Computed values

r²SCAN gives ZrNa2SiO5 (space group P21/c) a calculated band gap of 4.71 eV.

r2SCAN+rVV10 predicts that Cu2SrBa (space group P-6m2) has a calculated band gap of 0.00 eV.

HSE gives C15H15ClO6 (space group P21) a calculated band gap of 5.29 eV.

r²SCAN predicts that GaCd2SbO6 (space group R3) has a calculated band gap of 1.73 eV.

HSE gives NpCaCl6 (space group C2/m) a calculated band gap of 3.56 eV.

HSE gives C24H36F3NO2 (space group P1) a calculated band gap of 5.34 eV.

HSE gives CoSbTe (space group P2/m) a calculated band gap of 0.00 eV.

HSE gives ZnAu4Ag2 (space group Cmmm) a calculated band gap of 0.00 eV.

HSE predicts that MgAgNa2Br5 (space group Cmc21) has a calculated band gap of 3.89 eV.

HSE gives LuRb4SbCl12 (space group P4/mmm) a calculated band gap of 2.30 eV.

HSE gives HfTeS (space group C2/m) a calculated band gap of 0.00 eV.

HSE gives CdKRbF4 (space group I4mm) a calculated band gap of 5.87 eV.

HSE gives Ca5CoO6 (space group C2/m) a calculated band gap of 4.25 eV.

HSE predicts that HfPa3Li3Se8 (space group R-3m) has a calculated band gap of 0.26 eV.

HSE predicts that Ag2ZnC2O6 (space group C2/m) has a calculated band gap of 3.12 eV.

r²SCAN predicts that YCu3O2(SeO3)2Cl (space group Pmmn) has a calculated band gap of 1.03 eV.

r²SCAN gives Zn3Pd4La2Ge (space group P-4m2) a calculated band gap of 0.00 eV.

HSE predicts that YLi2RbBr6 (space group R3) has a calculated band gap of 5.52 eV.

HSE gives CuSnF6 (space group P-1) a calculated band gap of 4.66 eV.

HSE predicts that Rb4Ce3US8 (space group R-3m) has a calculated band gap of 1.01 eV.

r²SCAN gives Au3Mg9Ca (space group C2/m) a calculated band gap of 0.00 eV.

r²SCAN predicts that Cu5SrSi2 (space group Immm) has a calculated band gap of 0.00 eV.

HSE predicts that NpBr4Cl2 (space group P-1) has a calculated band gap of 1.76 eV.

HSE gives NiEu2RaO5 (space group Immm) a calculated band gap of 2.52 eV.

r²SCAN gives Ru3Ir (space group Pmm2) a calculated band gap of 0.00 eV.

r²SCAN predicts that Rh2MnMgC (space group P4/mmm) has a calculated band gap of 0.00 eV.

HSE predicts that C5H9N3S (space group P-1) has a calculated band gap of 3.50 eV.

HSE gives FrScSe2O8 (space group P-3) a calculated band gap of 6.21 eV.

HSE gives Ba2CN2Cl2 (space group C2/m) a calculated band gap of 5.20 eV.

r²SCAN predicts that Ni7Mg4Ge6 (space group Im-3m) has a calculated band gap of 0.00 eV.

HSE gives CsTlSn2F6 (space group Amm2) a calculated band gap of 3.61 eV.

HSE predicts that SnMgP2O7 (space group P-1) has a calculated band gap of 4.81 eV.